First-principles data

## Pt₆VSb (space group P4/mmm)
r2SCAN + SOC results
orbital moment of Sb for c-axis magnetisation: -0.006 μB
orbital moment of Sb for a-axis magnetisation: 0.007 μB

## SnZn₂Rh₄Mn (space group P4/mmm)
r2SCAN + SOC results
Mn orbital moment for magnetization along the b axis: 0.023 μB
Rh orbital moment for magnetization along the b axis: -0.005 μB
orbital moment of Mn for c-axis magnetisation: 0.024 μB